First-principles data

Calculations on the gas-phase dissociation CH2tBu⁺ (rearranged) → CH3C(CH)(CH3)2 + H⁺ (parent molecule: neopentyl radical) with ωB97M-V//ωB97X-D3(BJ) (remark: not checked against measurements; a ground state's spin is unsure) yield an energy of dissociation at 0 K of 11.71 eV.

Calculations on the fragmentation of gaseous RuOBr⁺ to RuBr⁺ and a neutral O atom with ωB97M-V//ωB97X-D3(BJ) (remark: not checked against measurements; a ground state's spin is unsure) yield an energy of dissociation at 0 K of 3.56 eV.

Calculations on the gas-phase dissociation HfCl2I⁺ → HfCl2 + I⁺ with ωB97M-V//ωB97X-D3(BJ) (remark: not checked against measurements; includes a large, rough spin-orbit shift) yield an energy of dissociation at 0 K of 6.11 eV.

With ωB97M-V//ωB97X-D3(BJ), we obtain for the gas-phase dissociation ZnCl(OMe)⁻ → ZnCl⁻ + OCH3 (remark: not checked against measurements) an energy of dissociation at 0 K of 2.04 eV.